Sc₆Ge₅ in Ibam by DFT-r2SCAN → real dielectric function ε1(633 nm) 5.1, Im(ε) at 633 nm 22